First-principles data

## BaBi2F8 (C2/m)
r²SCAN results
Bi NQCC (absolute value): 69.0 MHz
highest Bi NQR frequency: 11.5 MHz